Calculated properties

mTASK predicts that InMnNb₂ [No. 123] (-1.5% biaxial strain in the (001) plane) has a density of states within about 0.2 eV of the Fermi level of 0.594 states/eV per atom and a mean Fermi velocity of 4.433 10⁵ m/s.
GGA-PBEsol predicts that MoLaN₂ [No. 166] (on the lattice of InMoN2) has a density of states within about 0.2 eV of the Fermi level of 0.528 states/eV per atom and a mean Fermi velocity of 4.972 10⁵ m/s.
r²SCAN+rVV10 predicts that Mg2Ni3As [R-3m] has a density of states within about 0.2 eV of the Fermi level of 0.506 states/eV per atom.
rSCAN gives AlCdRh₄Sc₂ [No. 123] (on the lattice of Sc2Rh4TlAl) a density of states within about 0.2 eV of the Fermi level of 0.311 states/eV per atom.
DFT-LDA predicts that FeCo2Sn [P4/mmm] (-1.6% biaxial strain in the (001) plane) has a density of states within about 0.2 eV of the Fermi level of 1.087 states/eV per atom, a mean Fermi velocity of 2.155 10⁵ m/s, a spin polarisation near the Fermi level of -64.05 % and a largest spin moment on one atom of 2.752 μB.
r²SCAN gives ZnSe [No. 225] a density of states within about 0.2 eV of the Fermi level of 0.258 states/eV per atom and a mean Fermi velocity of 4.334 10⁵ m/s.
WC gives PdCoPt4 [Pmmm] (on the lattice of PdCoNi4) a density of states within about 0.2 eV of the Fermi level of 1.102 states/eV per atom, a spin polarisation near the Fermi level of -4.25 % and a largest spin moment on one atom of 1.416 μB.
GGA-PBEsol predicts that Re₅Ta₄Ti [No. 123] (on the lattice of TiTa4Mn5) has a density of states within about 0.2 eV of the Fermi level of 0.470 states/eV per atom, a shear modulus (Hill average) of 209.3 GPa, a Young's modulus (Hill average) of 550.6 GPa, an elastic constant C11 of 790.6 GPa, an elastic constant C12 of 343.8 GPa and an elastic constant C13 of 352.0 GPa.
WC predicts that CuTi [Pm-3m] (on the lattice of CuZr) has a density of states within about 0.2 eV of the Fermi level of 0.859 states/eV per atom, a mean Fermi velocity of 2.801 10⁵ m/s, a spin polarisation near the Fermi level of 2.76 % and a largest spin moment on one atom of 0.634 μB.
vdW-DF-cx gives SnAgAu₂ [No. 123] a density of states within about 0.2 eV of the Fermi level of 0.272 states/eV per atom and a mean Fermi velocity of 10.25 10⁵ m/s.
rSCAN gives Cu₄Co₅ [No. 139] a density of states within about 0.2 eV of the Fermi level of 0.623 states/eV per atom, a spin polarisation near the Fermi level of -58.96 % and a largest spin moment on one atom of 1.906 μB.
r²SCAN gives PtCoY₂ [No. 123] a density of states within about 0.2 eV of the Fermi level of 0.427 states/eV per atom, a mean Fermi velocity of 6.238 10⁵ m/s, a spin polarisation near the Fermi level of 32.14 %, a shear modulus (Hill average) of 49.76 GPa, a Young's modulus (Hill average) of 127.3 GPa and an elastic constant C11 of 177.2 GPa.